orthorhombic Pt₃Ge₂(101)/cubic Nb₃Pt(100), coincidence cell 2
functional: r²SCAN+rVV10
work of separation W_sep: 4.01 J/m^2
shortest distance across the interface: 2.55 Å
contact potential difference: 1.23 eV